Simulation summary

| Crystal | Symmetry | Functional | Result |
|---|---|---|---|
| delta′-LiAl3 | Pm-3m | r2SCAN | bulk modulus 70 GPa |
| protactinium nickel silicide PaNiSi | #194 | r2SCAN | formation energy -0.70 eV per atom |